DFT results

According to PBEsol+DMFT at 600 K with a fixed double counting, CuAl2-type FeGe2 has a relative DMFT spectral weight of the magnetic ions at the poorer gap edge (taken as 0 for no gap or a gap set by a wide band) of 0.0 %.

According to PBEsol+DMFT at 600 K with a fixed double counting, Fe2PtGa [F-43m, No. 216] (double counting: fixed, kelvin: 600) has a relative DMFT spectral weight of the magnetic ions at the poorer gap edge (taken as 0 for no gap or a gap set by a wide band) of 0.0 % and a mean persistent Fe moment (DMFT) of 2.3 μ_B.

At the PBEsol+DMFT at 600 K with a fixed double counting level, LiMn8Ge3 [Imm2, No. 44] (double counting: fixed, kelvin: 600) shows a relative DMFT spectral weight of the magnetic ions at the poorer gap edge (taken as 0 for no gap or a gap set by a wide band) of 0.0 %.

At the PBEsol+DMFT at 600 K level, La2MnO4 [Cmce, No. 64] (double counting: following, kelvin: 600) shows a relative DMFT spectral weight of the magnetic ions at the poorer gap edge (taken as 0 for no gap or a gap set by a wide band) of 0.0 % and a mean persistent Mn moment (DMFT) of 4.8 μ_B.